DFT results

At the GLLB-SC level, MgCd2HgTe4 [Cm] shows a calculated minimum direct energy gap of 1.297 eV.